First-principles data

monoclinic iron(III) antimonate (space group P21/c) / Boltzmann equation in r2SCAN+U / relative contribution of phonon coherences to the lattice thermal conductivity at 300 K (BTE, r2SCAN+U) 1.74 % / mean relative phonon linewidth at 300 K (BTE, r2SCAN+U) 1.16 %
orthorhombic SrCuO2 / Boltzmann equation in r2SCAN+U / relative contribution of phonon coherences to the lattice thermal conductivity at 300 K (BTE, r2SCAN+U) 3.67 % / mean relative phonon linewidth at 300 K (BTE, r2SCAN+U) 2.20 %